Crystal  Space group  System  Functional  Remark  Result
In3PSb2  I-4m2  -  PBEsol  -  G_VRH 23.03 GPa; Young's modulus (Voigt–Reuss–Hill average) 59.71 GPa; elastic tensor component C11 84.76 GPa; elastic tensor component C12 23.92 GPa; elastic tensor component C13 38.46 GPa; elastic tensor component C33 69.19 GPa
VCr3B8  P6/mmm  -  HSE06  -  density of states within about 0.4 eV of the Fermi energy 0.198 states/eV per atom; spin polarisation near the Fermi level 15.22 %; maximum site-projected spin moment 2.421 μB; ΔH_mix relative to VB2 (P6/mmm) and CrB2 (P6/mmm) 2.118 meV atom⁻¹
Ga2MgSiN4  I-42m  under 3 GPa  PBEsol  without LO-TO splitting  highest optical phonon frequency at Γ 807 cm-1
LiBaScP2  I-4m2  -  HSE06  -  calculated energy gap 1.39 eV
SnGaAu  F-43m  -  LDA (VWN)  -  calculated energy gap 0.00 eV
CuIrHf  Cmcm  -  PBEsol  -  volume 15.8 Å3/atom
LaGeN2F  Cmcm  -2.4% strain along [100], no Poisson relaxation  HSE06  -  lowest zone-center optical phonon frequency (negative if imaginary) 48.14 cm-1
BaMgAl3  F222  -  LDA  -  volume 23.8 Å3/atom
GaLiSTe  Cc  -  LDA  -  formation enthalpy -0.84 eV/atom
Cu2Nb  I4/mmm  -  BEEF-vdW  -  lowest zone-center optical phonon frequency (negative if imaginary) 146.9 cm-1
SnZnBa2  Fm-3m  -  PBEsol+D3(BJ)  -  calculated energy gap 0.00 eV
Ba2FeLi  R3m  -  PBEsol+DMFT  not the ground state  maximum long-time d-shell magnetic moment in the paramagnetic phase 2.754 μB; largest unscreened (instantaneous) d-shell local moment 2.820 μB